We ran r²SCAN on trigonal Cs1 O8 Pm1 S2 [P-3, #147] and found that its ΔH<sub>f</sub> is -2.23 eV per atom.

We ran r2SCAN+rVV10 on trigonal Cl6 Ga1 In1 Pa1 [P-31c, #163] and found that its ΔH<sub>f</sub> is -1.64 eV per atom.

We ran r²SCAN on tetragonal Co2 Y2 Zr1 [P4/mbm, #127] and found that its ΔH<sub>f</sub> is -0.02 eV per atom.

We ran r²SCAN on monoclinic Pd2 Yb5 [C2/c, #15] and found that its ΔH<sub>f</sub> is -0.58 eV per atom.